crystal	space group	case	theory	remark	result
TiSi₂O₆	C222, No. 21	+1% biaxial strain in the (001) plane	DFT-PBE	-	volume 16 Å³ per atom
HfNbCr₂Mo₄	P4/mmm, No. 123	+2% uniaxial strain along [001], other dimensions held	DFT-PBEsol	doubtful: the average over energy may be far from the value at the Fermi level itself, and can even change the other way	density of states within about 0.2 eV of the Fermi level 0.715 states/eV per atom
KLaMg₂O₄	P4/mmm, No. 123	-3% biaxial strain in the (001) plane	DFT-PBEsol	-	strain normal to the (001) plane 1.269 %
Ba₃Cr₂O₈	R-3m, No. 166	-	DFT-r2SCAN	-	largest spin moment on one atom 0.996 μB